KAsHf2O6 (Amm2), at 6 GPa | DFT-PBEsol | hole mass (harmonic mean over directions): 1.772 m_e
LaAlSe3 (R-3c) | DFT-r2SCAN | hole mass (harmonic mean over directions): 0.358 m_e
HfSn2S6, 2D sheet, +4.8% biaxial strain in its plane | DFT-PBEsol (remark: doubtful) | hole mass (harmonic mean over directions): 1.446 m_e
C7H6Bi2 (P21) | MS0 (remark: doubtful) | hole mass (harmonic mean over directions): 0.898 m_e